DFT results

* C₆H₁₈I₂N₂Pd (C2/m): GLLB-SC theoretical E_g (direct) 2.723 eV